{"compound": "a single W adatom on Mo(110) with Cr in a quarter of its top layer", "method": "PBEsol", "remark": "the added element's arrangement is assumed", "d_TS(ad–Mo), shortest, lowest-barrier hop [angstrom]": 2.33, "z_TS − z_top(clean) for the lowest-barrier hop [angstrom]": 1.81, "Bader charge at the transition state of the lowest-barrier hop [e]": -0.15, "magnitude of the adatom's Hirshfeld magnetic moment (spin only) at the easiest hop's transition state [μB]": 0.02}